Q: What does DFT (PBEsol) give for scandium at the zirconium position in Al5Ni2Zr in C2/m (substituted fraction x = 1/4)?
A: The substitutional energy is 0.36 eV.

Task: estimate the DFT-LDA result for InSe3Y in R3m.
Answer: calculated E_g^dir 0.475 eV

Task: estimate the r2SCAN+rVV10 result for B substituting for In in zinc-blende InP in F-43m (1 in 16).
Answer: substitutional energy 1.41 eV

Task: estimate the HSE06 hybrid DFT result for the (001) F6GaY surface in Fm-3m (16.2 Å thin film).
Answer: surface energy per unit area 0.67 J/m2

Q: What does optB88-vdW give for aluminum at the zinc position in Cs2Po2Zn in C2/c (substituted fraction x = 1/6) (remark: doubtful: the moment doesn't fit the electron count, so bands are partly filled on this k-mesh)?
A: The total magnetization of the cell is 0.777 μ_B and the maximum spin magnetic moment on a single atom is 0.192 μ_B.

Task: estimate the PBEsol+DMFT result for lead at the iron position in FeLa2LiO6 in R-3 (substituted fraction x = 1/4) (remark: not the ground state).
Answer: long-time d-shell moment in the paramagnet (maximum over sites) 2.808 μ_B and maximum short-time (τ = 0) d-shell moment 3.086 μ_B

Task: estimate the HSEsol result for the (110) CuGaOS surface in P21/c (8.9 Å thin film).
Answer: electron affinity χ 3.77 eV

Task: estimate the HSE06 hybrid DFT result for a neutral vacancy on the zirconium sublattice (14-fold site) in IrNZr3 in Cmcm (calculated in a cell of 30 atoms).
Answer: DOS near E_F (about ±0.4 eV) 0.475 states/eV per atom

Task: estimate the SOGGA result for the (11-20) CoCu3Ni4 surface in P3m1 (6.2 Å thin film) (remark: doubtful: it includes the strain energy of another functional's geometry).
Answer: surface energy per unit area 2.55 J/m2

Task: estimate the DD-RSH-CAM result for Ge2HfO8Si in C2/m.
Answer: calculated largest gap near E_F 6.045 eV and calculated highest occupied to lowest unoccupied eigenvalue gap 6.045 eV

Task: estimate the r2SCAN meta-GGA result for As substituting for Bi in Bi2Fe4O9 in Pbam (1 in 4) (remark: not the ground state).
Answer: calculated largest gap near E_F 0.806 eV and calculated highest occupied to lowest unoccupied eigenvalue gap 0.806 eV
Experiment gives undoped Bi2Fe4O9 (Pbam) a band gap of 2.1 eV (approximate value).

Q: What does HSE06 hybrid DFT give for PdRhY2 in Fm-3m?
A: The DOS near E_F (about ±0.2 eV) is 0.420 states/eV per atom and the average electron speed at the Fermi level is 8.024 10⁵ m/s.

Task: estimate the r2SCAN meta-GGA result for a neutral S vacancy (3-fold site) in In5S8 in I-4m2 (26-atom cell, S-rich).
Answer: formation energy -1.05 eV

Task: estimate the DFT (PBEsol) result for AlAuCuMn in F-43m.
Answer: DOS near E_F (about ±0.4 eV) 0.361 states/eV per atom, spin polarisation in the vicinity of the Fermi level -14.95 % and maximum spin magnetic moment on a single atom 3.515 μ_B

Q: What does rVV10 give for bismuth at the selenium position (site 6 of 7) in MoSSe7W3 in Pm (substituted fraction x = 1/14) (remark: doubtful: the moment doesn't fit the electron count, so bands are partly filled on this k-mesh)?
A: The total magnetization of the cell is 0.858 μ_B and the maximum spin magnetic moment on a single atom is 0.115 μ_B.

Q: What does HSE06 hybrid DFT give for PdPt3Se5Te3 in R3?
A: The calculated bandgap energy is 0.00 eV.